Q: What does optB88-vdW//r2SCAN+rVV10 give for the reaction O-H* + HfCp2Me2 → O-Hf(C5H5)Me2* + CpH (HfCp2Me2 = bis(cyclopentadienyl)dimethylhafnium) at a full inhibitor layer of (dimethylamino)trimethylsilane (bound by SiMe3(NMe2) + H* → SiC3H9* + C2H7N; 2.5 per nm²) on a-HfO₂ with a surface OH coverage of 6.7 per nm² (A = 1.19 nm² per cell) (remark: not checked against measurements; from a constrained structure, not a true saddle; one patch of a glass that a learned potential made)?
A: The transition-state energy relative to the separated reactants is 1.22 eV, the ΔE‡ (from the adsorbed state) is 2.24 eV and the ΔETS, inhibited minus uninhibited surface, each at its best site is 1.31 eV.